First-principles data

TPSS gives YAgCa2 in No. 99 a theoretical band gap Eg of 0.00 eV.

GGA-PBEsol gives Au4Ag4Se3S in No. 8 an ω_max(Γ) of the simulation cell of 306.7 1/cm.

CHGNet 0.3.0 (machine-learned potential) predicts that face-centered tetragonal In has an ω_max(Γ) of the simulation cell of 62.38 1/cm.

PET-OMat-S+D3(BJ) (machine-learned potential) predicts that CsBiTe2 in R3m has an elastic stiffness c44 of 16.94 GPa, a Poisson's ratio (Voigt–Reuss–Hill average) of 0.288, a polycrystalline longitudinal sound velocity of 2.675 km/s, an aggregate shear-wave velocity VS of 1.459 km/s and a Debye temperature from elastic wave velocities of 141.6 K.